First-principles data

When an interstitial carbon atom paired with a substitutional chlorine atom on the copper site in Cu [No. 225] (separated by 3.93 Å, 1 host atom adjacent to both, 6 Cu around C, 108-site supercell) is calculated with r2SCAN (remark: not checked against measurements; may not be converged with the k-mesh), the E_bind (> 0 attractive, < 0 repulsive) is 0.005 eV.
When the O_i-S_Al defect pair (S off-center) in Al [No. 225] (supercell: 108 sites, separation: 4.99 Å, shared host neighbors: none, Al neighbors: 4 for O, 5 for S) is calculated with PBEsol on rescaled r2SCAN geometries (remark: not checked against measurements; takes r2SCAN's k-mesh correction, which is too large for this functional; may include binding to the vacancy beside S; may not be converged with the k-mesh), the E_bind (> 0 attractive, < 0 repulsive) is 0.096 eV.